| formula | space group | theory | remark | electronic density of states near the Fermi level (within about 0.4 eV) [states/eV per atom] |
|---|---|---|---|---|
| CdMnTi$_2$C | P4/mmm, tetragonal | r²SCAN | doubtful: a missing or small moment may come from starting with too little spin, or none | 0.698 |